Simulation summary

BH3* dissociation into BH2* + H* on the Ir(111) surface at an acac coverage of 1.9 nm⁻², 1.61 nm² cell, acac: acetylacetonate by harmonic transition-state theory on RPBE//rev-vdW-DF2 (remark: the saddle is mainly another motion than the bond's breaking; further bonds break past the saddle) → log10 kf(200 °C) in s⁻¹ 13.0, log10 kf(300 °C) in s⁻¹ 13.1, log10 kf(400 °C) in s⁻¹ 13.1, log10 of the reverse reaction rate per site in s⁻¹ at unit coverages and 300 °C 12.0